Computed values

PBEsol + Boltzmann transport with a constant mean free path run on Ca2Pd2Ge (Fdd2), r2SCAN structure, axes c < a < b (remark: not checked against measurements) finished: transverse orbital magnetoresistance Δρ/ρ at Bλ = 100 T nm (averaged over three axes) = 3.5 %, transverse orbital magnetoresistance Δρ/ρ at Bλ = 1000 T nm (averaged over three axes) = 120 %, ordinary (orbital) longitudinal magnetoresistance averaged over three axes at a field–mean-free-path product of 100 T nm = 1.5 %, ordinary (orbital) longitudinal magnetoresistance averaged over three axes at a field–mean-free-path product of 1000 T nm = 18 %
HSE06 + Boltzmann transport with a constant mean free path run on NbBe12 (I4/mmm), r2SCAN structure (remark: not checked against measurements) finished: transverse orbital magnetoresistance Δρ/ρ at Bλ = 100 T nm (averaged over three axes) = 2.2 %, transverse orbital magnetoresistance Δρ/ρ at Bλ = 1000 T nm (averaged over three axes) = 47 %, ordinary (orbital) longitudinal magnetoresistance averaged over three axes at a field–mean-free-path product of 100 T nm = 1.1 %, ordinary (orbital) longitudinal magnetoresistance averaged over three axes at a field–mean-free-path product of 1000 T nm = 24 %
r2SCAN + spin-orbit coupling + Boltzmann transport with a constant mean free path run on HfIrSn intermetallic (P6̄2m), DFT-r2SCAN optimised crystal structure (remark: not checked against measurements) finished: transverse orbital magnetoresistance Δρ/ρ at Bλ = 100 T nm (averaged over three axes) = 1.0 %, transverse orbital magnetoresistance Δρ/ρ at Bλ = 1000 T nm (averaged over three axes) = 41 %, ordinary (orbital) longitudinal magnetoresistance averaged over three axes at a field–mean-free-path product of 100 T nm = 0.26 %, ordinary (orbital) longitudinal magnetoresistance averaged over three axes at a field–mean-free-path product of 1000 T nm = 6.3 %
LAK + Boltzmann transport with a constant mean free path run on MgCu4Sn (F-43m), r2SCAN structure (remark: not checked against measurements) finished: transverse orbital magnetoresistance Δρ/ρ at Bλ = 100 T nm (averaged over three axes) = 1.2 %, transverse orbital magnetoresistance Δρ/ρ at Bλ = 1000 T nm (averaged over three axes) = 60 %, ordinary (orbital) longitudinal magnetoresistance averaged over three axes at a field–mean-free-path product of 100 T nm = 0.38 %, ordinary (orbital) longitudinal magnetoresistance averaged over three axes at a field–mean-free-path product of 1000 T nm = 10 %
PBEsol + Boltzmann transport with a constant mean free path run on SrPdIn₄ intermetallic (Cmcm), r²SCAN geometry, a < c < b setting (remark: not checked against measurements) finished: transverse orbital magnetoresistance Δρ/ρ at Bλ = 100 T nm (averaged over three axes) = 4.1 %, transverse orbital magnetoresistance Δρ/ρ at Bλ = 1000 T nm (averaged over three axes) = 73 %, ordinary (orbital) longitudinal magnetoresistance averaged over three axes at a field–mean-free-path product of 100 T nm = 1.8 %, ordinary (orbital) longitudinal magnetoresistance averaged over three axes at a field–mean-free-path product of 1000 T nm = 24 %
r2SCAN + spin-orbit coupling + Boltzmann transport with a constant mean free path run on lanthanum osmium boride LaOs₄B₄ (P4₂/n), DFT-r2SCAN optimised crystal structure (remark: not checked against measurements) finished: transverse orbital magnetoresistance Δρ/ρ at Bλ = 100 T nm (averaged over three axes) = 1.8 %, transverse orbital magnetoresistance Δρ/ρ at Bλ = 1000 T nm (averaged over three axes) = 57 %, ordinary (orbital) longitudinal magnetoresistance averaged over three axes at a field–mean-free-path product of 100 T nm = 0.87 %, ordinary (orbital) longitudinal magnetoresistance averaged over three axes at a field–mean-free-path product of 1000 T nm = 21 %
r2SCAN + Boltzmann transport with a constant mean free path run on BaPtIn₂ intermetallic (Cmcm), r²SCAN geometry, a < c < b setting (remark: not checked against measurements) finished: transverse orbital magnetoresistance Δρ/ρ at Bλ = 100 T nm (averaged over three axes) = 1.5 %, transverse orbital magnetoresistance Δρ/ρ at Bλ = 1000 T nm (averaged over three axes) = 37 %, ordinary (orbital) longitudinal magnetoresistance averaged over three axes at a field–mean-free-path product of 100 T nm = 0.49 %, ordinary (orbital) longitudinal magnetoresistance averaged over three axes at a field–mean-free-path product of 1000 T nm = 12 %
HSE06 + Boltzmann transport with a constant mean free path run on Pd2Si (P-62m), r2SCAN structure (remark: not checked against measurements) finished: transverse orbital magnetoresistance Δρ/ρ at Bλ = 100 T nm (averaged over three axes) = 1.8 %, transverse orbital magnetoresistance Δρ/ρ at Bλ = 1000 T nm (averaged over three axes) = 50 %, ordinary (orbital) longitudinal magnetoresistance averaged over three axes at a field–mean-free-path product of 100 T nm = 0.54 %, ordinary (orbital) longitudinal magnetoresistance averaged over three axes at a field–mean-free-path product of 1000 T nm = 11 %
r2SCAN + spin-orbit coupling + Boltzmann transport with a constant mean free path run on BaIrP (P213), r2SCAN structure (remark: not checked against measurements) finished: transverse orbital magnetoresistance Δρ/ρ at Bλ = 100 T nm (averaged over three axes) = 1.4 %, transverse orbital magnetoresistance Δρ/ρ at Bλ = 1000 T nm (averaged over three axes) = 49 %, ordinary (orbital) longitudinal magnetoresistance averaged over three axes at a field–mean-free-path product of 100 T nm = 0.50 %, ordinary (orbital) longitudinal magnetoresistance averaged over three axes at a field–mean-free-path product of 1000 T nm = 9.3 %
PBEsol + Boltzmann transport with a constant mean free path run on BaNb4O6 (P4/mmm), r2SCAN structure (remark: not checked against measurements) finished: transverse orbital magnetoresistance Δρ/ρ at Bλ = 100 T nm (averaged over three axes) = 1.4 %, transverse orbital magnetoresistance Δρ/ρ at Bλ = 1000 T nm (averaged over three axes) = 35 %, ordinary (orbital) longitudinal magnetoresistance averaged over three axes at a field–mean-free-path product of 100 T nm = 0.76 %, ordinary (orbital) longitudinal magnetoresistance averaged over three axes at a field–mean-free-path product of 1000 T nm = 9.6 %
r2SCAN + Boltzmann transport with a constant mean free path run on antifluorite Rh₂As, DFT-r2SCAN optimised crystal structure (remark: not checked against measurements) finished: transverse orbital magnetoresistance Δρ/ρ at Bλ = 100 T nm (averaged over three axes) = 0.29 %, transverse orbital magnetoresistance Δρ/ρ at Bλ = 1000 T nm (averaged over three axes) = 14 %, ordinary (orbital) longitudinal magnetoresistance averaged over three axes at a field–mean-free-path product of 100 T nm = 0.077 %, ordinary (orbital) longitudinal magnetoresistance averaged over three axes at a field–mean-free-path product of 1000 T nm = 2.0 %
HSE06 + Boltzmann transport with a constant mean free path run on gold thallium antimonide AuTlSb (Pna2₁), r2SCAN cell and atomic positions, with b > a > c (remark: not checked against measurements; without dispersion, so weakly bound layers or chains may lie too far apart) finished: transverse orbital magnetoresistance Δρ/ρ at Bλ = 100 T nm (averaged over three axes) = 4.3 %, transverse orbital magnetoresistance Δρ/ρ at Bλ = 1000 T nm (averaged over three axes) = 130 %, ordinary (orbital) longitudinal magnetoresistance averaged over three axes at a field–mean-free-path product of 100 T nm = 1.5 %, ordinary (orbital) longitudinal magnetoresistance averaged over three axes at a field–mean-free-path product of 1000 T nm = 13 %